{"formula": "SiS2F5", "sg": "C2/m", "xc": "DFT-LDA", "density of states within about 0.2 eV of the Fermi level [states/eV per atom]": 0.162}
{"formula": "wurtzite-stannite Cu2CdSiSe4", "case": "+3% [010] uniaxial strain, lateral dimensions fixed", "xc": "HSE", "lowest optical phonon at the zone centre (negative if imaginary) [cm⁻¹]": 44.97}
{"formula": "Ag4Pt2GaSi", "sg": "P-6m2", "case": "on the lattice of Mg4Pt2GaSi", "xc": "HISS", "calculated band gap [eV]": 0.00}
{"formula": "CaGa2SiPN3", "sg": "Cm", "xc": "r²SCAN", "formation energy [eV/atom]": -0.72}
{"formula": "Ga4PAs2Sb", "sg": "P-4m2", "xc": "MS1", "mean electron effective mass [m_e]": 0.04}
{"formula": "MgHg4STe4", "sg": "I-4m2", "case": "at 4.5 GPa", "xc": "GGA-PBEsol", "volume [Å³/atom]": 29.7}
{"formula": "Zr4GaN2S", "sg": "P-6m2", "xc": "AM05", "calculated band gap [eV]": 0.00}
{"formula": "Pd2InGa", "sg": "P4/mmm", "xc": "GGA-PBEsol", "bulk modulus [GPa]": 143}